Simulation summary

| crystal | system | functional | remark | result |
|---|---|---|---|---|
| one S atom on suspended monolayer hexagonal BN with a tetravacancy of one B and its three bonded neighbours | - | HSE06-D3(BJ) on r2SCAN+rVV10 geometries | r2SCAN+rVV10 missed the one such barrier measured; bonds of the sheet break open; only between two bound sites, not for getting free; leaving the opening costs more; partly strain, at r2SCAN+rVV10's lattice constant | penetration barrier through the sheet from the landing site 0.35 eV |
| amorphous In-Ga oxide (In:Ga = 2:1) | O atom (bonded to 2 In and 1 Ga at 1.78 to 2.14 Å), defect-free, quenched sample 8 | DFT-r2SCAN | such values missed their lab check; a learned potential made the glass | C_Q (e²qQ/h) of ¹⁷O 5.27 MHz; quadrupole asymmetry parameter η 0.32 |